Calculated properties

* Na3Zn2SbO6 (C2/m): a search for other structures (HSE06, from learned potentials' guesses) energy of the lowest competing structure found in a search relative to this crystal 16 meV per atom